First-principles data

| Crystal | Space group | Case | Theory | ρ × λ parallel to the c axis [10⁻¹⁶ Ω m²] |
|---|---|---|---|---|
| tetragonal Sc$_2$TiRh$_3$ | P4/mmm, #123 | - | PBEsol | 8.253 |
| trigonal CaLaAg$_2$As$_2$ | P$\bar{3}$m1, #164 | with the lattice vectors of CaLaPd$_2$As$_2$ | r²SCAN | 62.47 |
| trigonal Y$_2$ZrAg$_3$ | P$\bar{3}$m1, #164 | with the lattice vectors of Y$_2$ZrRh$_3$ | r²SCAN | 10.82 |
| tetragonal LaAuAgGe$_2$ | I$\bar{4}$m2, #119 | - | r²SCAN | 18.27 |